Calculated properties

Crystal & Space group & System & Theory & Remark & Mean electron mass [m_e] & measured \\
\hline
SrZnAsF & No. 129 & - & PBEsol & - & 0.22 & - \\
AlBPSb & P3m1 & - & PBEsol & - & 0.26 & - \\
alpha-Zr$_{2}$N$_{2}$S & - & (0001) biaxial strain, ε = -1% & mBJ & - & 0.44 & - \\
perovskite caesium cadmium fluoride & - & - & PBEsol & - & 0.40 & - \\
Mg$_{2}$HgSSe$_{2}$ & No. 119 & - & PBEsol & - & 0.13 & - \\
Al$_{2}$BP$_{3}$ & No. 119 & - & r2SCAN & - & 0.34 & - \\
cubic tripotassium bismuthide & - & pressure: 0.5 GPa & PBEsol & - & 0.06 & - \\
ScCuS$_{2}$ & No. 156 & uniaxially strained by +1.6% along [0001], zero transverse strain & GLLB-SC & - & 0.78 & - \\
w-boron nitride & - & - & PBE & - & 0.42 & - \\
3C-carborundum & - & uniaxial strain ε = +1% along [001] & PBE & - & 0.30 & unstrained SiC (zincblende, F-43m): electron mass 0.31 m_e \\
rock-salt CsH & Fm-3m & - & r2SCAN+D3(BJ) & - & 0.46 & - \\
chalcopyrite-type LiPN$_{2}$ & - & uniaxially strained by +2% along [100], zero transverse strain & PBEsol & - & 0.45 & - \\
Zn$_{3}$STe$_{2}$ & No. 119 & - & PBEsol & - & 0.10 & - \\
α-AlF3 & R-3c & - & PBEsol & - & 0.54 & - \\
GaAl2PAs2 & P3m1 & - & SCAN & - & 0.33 & - \\
rock-salt CaS & Fm-3m & +2.4% uniaxial strain along [001] & PBE+D3(BJ) & doubtful & 0.42 & - \\